| compound | space group | case | theory | result |
|---|---|---|---|---|
| Cu | Fm-3m | Mg-N pair (Mg on Cu's site and interstitial N), 108-site supercell, 3.05 Å apart, sharing 3 host neighbours, N beside 6 Cu | DFT-r2SCAN | change in relaxation volume upon pair formation 0.2 Å³; largest shift in position of any host atom 0.18 Å; Mg Bader charge 1.53 e; nearest Mg–Cu separation 2.57 Å; Mg off-site displacement 0.01 Å; N Bader charge -1.22 e |
| Al | #225 | Cu_Al + O_i defect complex, 108-site supercell, 3.33 Å apart, sharing 2 host neighbours, O beside 4 Al | DFT-r2SCAN | change in relaxation volume upon pair formation 0.3 Å³; largest shift in position of any host atom 0.15 Å; Cu Bader charge -0.86 e; nearest Cu–Al separation 2.76 Å; Cu off-site displacement 0.03 Å; O Bader charge -1.86 e |